DFT results

r2SCAN meta-GGA gives GePdY (Imm2, no. 44) a heat of formation of -1.05 eV/atom.